{"formula": "Ba2Pt6SnGe", "sg": "C2/m", "xc": "optB88-vdW", "density of states within about 0.4 eV of the Fermi level [states/eV per atom]": 0.339}